Calculated properties

formula	case	functional	remark	log10 γ (reaction probability per gas-phase collision with the surface, no blocking by the layer, 300 °C)
decomposition of (CH3)2NNH2* to CH3N(CH2)NH2* + H* over Ir(111) in the presence of coadsorbed cyclopentadienyl (Cp) at 1.9 nm⁻²	1.61 nm² surface supercell	harmonic transition-state theory on rev-vdW-DF2	this method missed its lab check on clean surfaces' barriers; the layer has a lower arrangement that the search missed; any barrier to entering the layer is left out; may be too fast, as any rise to the separated fragments isn't counted	-0.1
CH3CH2I* decomposition to CH2CH2I* and H* on the (111) face of rhodium carrying 1.9 acetylacetonate groups per square nanometer	1.57 nm² cell, acac: acetylacetonate	harmonic transition-state theory on RPBE//rev-vdW-DF2	any barrier to entering the layer is left out	-16.2